Simulation summary

| formula | symmetry | method | bulk modulus [GPa] | observed |
|---|---|---|---|---|
| cubic perovskite CaSnO3 | Pm-3m | rigid-ion Morse (force field) | 159 | CaSnO3 (Pnma): bulk modulus = 163 GPa |
| zinc-blende ZnS | F-43m | r²SCAN+D3(BJ) | 83 | bulk modulus = 77.1 GPa (sphalerite, 298 K, adiabatic, from single-crystal constants) |